Computed values

diamond cubic Si (space group Fd-3m), interstitial Ir, charge 0, spin 1/2, about Cs symmetry, nucleus: Ir with 6 Si at 2.33 to 2.44 Å, part of the defect, 2.33 Å from the atom with the most spin | DD-PBE0 on HSE06 geometries (remark: transition-metal guests' couplings missed their lab check; the orbital term is left out, and may be large; the isotropic part lacks core polarization) | axial ¹⁹³Ir hyperfine coupling b (A∥ = a + 2b) -4.16 MHz